First-principles data

| compound | functional | remark | 0 K thermochemical threshold energy [eV] |
|---|---|---|---|
| the gas-phase ion-pair formation e⁻ + RuCl2(NH2) → RuCl2⁻ + NH2⁺ + e⁻ | ωB97M-V//ωB97X-D3(BJ) | not checked against measurements | 10.54 |